Formula & Symmetry & System & Functional & Remark & Surface formation energy [J m-2] & measured \\
\hline
Ta$_2$O$_5$ & Cmmm & (110) slab, 3.7 Å film & DFT-PBEsol & - & 0.64 & - \\
NaBi$_3$ & P6$_3$/mmc & (0001) slab, 5.6 Å film & PBE+D3(BJ) & doubtful: it includes the strain energy of another functional's geometry & 0.49 & - \\
wurtzite InN & P63mc & (10-10) surface, 12.3 Å film & TPSS & doubtful: it includes the strain energy of another functional's geometry & 1.28 & - \\
CoNiAl$_2$ & Pmc2$_1$ & (010) slab, 4.9 Å film & DFT-PBEsol & - & 1.74 & - \\
ZnHgSeTe & R3m & (11-20) surface, 6.6 Å film & PET-OMAD-S (machine-learned potential) & - & 0.17 & - \\
(100)-oriented Ga2Zn2K surface & No. 129 & 8.9 Å thick film & SevenNet-l3i5 (machine-learned potential) & - & 0.35 & - \\
gamma-CuTi-type ZrAg & - & (001) slab, 19.6 Å film & MEAM (force field) & - & 2.54 & - \\
Au2CuSn3 & P-3m1 & (10-10) surface, 3.7 Å film & DFT-PBEsol & - & 0.67 & - \\
ZnFeTe$_2$ & P$\bar{3}$m1 & (11$\bar{2}$0) slab, 10.4 Å film & DFT-PBEsol & doubtful & 0.67 & - \\
MgO & - & (001) slab, 4.3 Å film & DFT-PBE & - & 0.89 & surface energy = 1.2 J/m² (rock-salt, (001) face) \\
GeSiO4 & I41md & (110) surface, 4.3 Å film & PBE+D3 & doubtful: it includes the strain energy of another functional's geometry & 1.07 & - \\
monoclinic HfO$_2$ & - & (001) slab, 5.3 Å film & SevenNet-l3i5 (machine-learned potential) & - & 1.10 & - \\
NaHFCl & R3m & (11-20) surface, 4.1 Å film & PW91 & doubtful: it includes the strain energy of another functional's geometry & 0.11 & - \\
TiSiGe & C2/m & (100) slab, 20.6 Å film & CHGNet 0.3.0 (machine-learned potential) & - & 0.84 & - \\
Ag & - & (111) slab, 9.6 Å film & MACE-MPA-0 (machine-learned potential) & - & 0.70 & Ag (Fm-3m): mean surface energy = 1.14 J/m² (crystal-vapour) \\
HfZr$_2$N$_3$ & P$\bar{3}$m1 & (10$\bar{1}$0) slab, 11.1 Å film & optB86b-vdW & doubtful: it includes the strain energy of another functional's geometry & 2.90 & - \\
TiVO4 & Cmmm & (010) surface, 9.9 Å film & vdW-DF2 & doubtful: it includes the strain energy of another functional's geometry & 0.57 & - \\
InAl$_2$P$_2$As & P3m1 & (11$\bar{2}$0) slab, 6.0 Å film & RPBE & doubtful: it includes the strain energy of another functional's geometry & 0.62 & - \\
TaNbC & P3m1 & (11$\bar{2}$0) slab, 6.2 Å film & DFT-PBEsol & - & 3.64 & - \\
InGa$_2$As$_3$ & P3m1 & (11$\bar{2}$0) slab, 6.2 Å film & DFT-PBEsol & - & 0.64 & - \\
w-BN & - & (11$\bar{2}$0) slab, 10.2 Å film & non-SCC DFTB+LJ (tight binding) & - & 1.48 & - \\
ZnTe & - & (110) slab, 6.4 Å film & DFT-PBE & doubtful: it includes the strain energy of another functional's geometry & 0.31 & surface energy = 0.56 J/m² ((110) face, fracture energy, fracture experiments) \\
Ga$_2$AsSb & P3m1 & (11$\bar{2}$0) slab, 4.2 Å film & MACE-MPA-0 (machine-learned potential) & - & 0.39 & - \\
ZrSi$_2$ & Cmcm & (001) slab, 7.3 Å film & SevenNet-0 (machine-learned potential) & - & 1.72 & - \\
HfPdSi & Pnma & (001) slab, 11.4 Å film & DFT-PBE & - & 2.32 & - \\
FeCoB$_2$ & Pmn2$_1$ & (100) slab, 9.0 Å film & DFT-r2SCAN & doubtful: it includes the strain energy of another functional's geometry & 3.06 & - \\
HfMoP$_2$ & Imm2 & (010) slab, 5.1 Å film & DFT-PBE & - & 2.29 & - \\
AlN & - & (11$\bar{2}$0) slab, 6.2 Å film & DFT (LDA) & doubtful: it includes the strain energy of another functional's geometry & 2.51 & - \\
InGa$_2$AlAs$_4$ & R3m & (11$\bar{2}$0) slab, 10.3 Å film & AM05 & doubtful: it includes the strain energy of another functional's geometry & 0.59 & - \\
Sn$_2$Pb$_3$Si$_3$ & P3m1 & (11$\bar{2}$0) slab, 4.4 Å film & PET-OMat-S (machine-learned potential) & - & 0.26 & - \\
Ru$_2$PAs & Pmn2$_1$ & (010) slab, 11.2 Å film & SevenNet-0 (machine-learned potential) & - & 1.11 & - \\
Zn$_2$SeTe & R3m & (11$\bar{2}$0) slab, 8.3 Å film & PBE+D3 & doubtful: it includes the strain energy of another functional's geometry & 0.49 & - \\